At the PBEsol (partly with r2SCAN force constants) + T-matrix and Boltzmann transport level, a Cr_Ga center in beta-gallium oxide in #12 (octahedral Ga site, charge +1, 2 unpaired electrons, no free-carrier scattering, 1e20 defects/cm³) (remark: the same calculation in r2SCAN missed its lab check on dopants that give free carriers; the defect's scattering is probably a little low; leaves out scattering by the defect's spin or reorientation; the change in the bonds probably reaches beyond the atoms calculated; the longest shear waves are probably too slow; sensitive to a small gap between the defect's levels) shows a mean phonon scattering rate at 1 THz due solely to defect-induced IFC changes of 0.42 ns⁻¹.
At the PBEsol (partly with r2SCAN force constants) + T-matrix and Boltzmann transport level, an Ag_Zn center in indium gallium zinc oxide (ZnInGaO4) in #160 (ordered model, charge +1, no free-carrier scattering, 1e20 defects/cm³) (remark: the same calculation in r2SCAN missed its lab check on dopants that give free carriers; the defect's scattering is probably a little low; the real, disordered material conducts heat much less well) shows a mean phonon scattering rate at 0.5 THz due solely to defect-induced IFC changes of 0.044 ns⁻¹, a mean phonon scattering rate at 1 THz due solely to defect-induced IFC changes of 0.76 ns⁻¹, a mean phonon scattering rate at 1.5 THz due solely to defect-induced IFC changes of 5.2 ns⁻¹, a mean phonon scattering rate at 2 THz due solely to defect-induced IFC changes of 37 ns⁻¹, a mean phonon scattering rate at 3 THz due solely to defect-induced IFC changes of 75 ns⁻¹ and a mean phonon scattering rate at 4 THz due solely to defect-induced IFC changes of 43 ns⁻¹.
According to r2SCAN + T-matrix and Boltzmann transport, a Li_C center in 4H-silicon carbide (4H polytype, quasi-cubic (k) C site, charge +1, Li relaxed off the site, like an interstitial beside a vacancy, no free-carrier scattering, 1e20 defects/cm³) (remark: this method missed its lab check on dopants that give free carriers; the defect's scattering is probably a little low) has a mean phonon scattering rate at 2 THz due solely to defect-induced IFC changes of 1.5 ns⁻¹, a mean phonon scattering rate at 3 THz due solely to defect-induced IFC changes of 12 ns⁻¹, a mean phonon scattering rate at 4 THz due solely to defect-induced IFC changes of 81 ns⁻¹, a mean phonon scattering rate at 6 THz due solely to defect-induced IFC changes of 260 ns⁻¹, a mean phonon scattering rate at 8 THz due solely to defect-induced IFC changes of 170 ns⁻¹ and a mean phonon scattering rate at 12 THz due solely to defect-induced IFC changes of 170 ns⁻¹.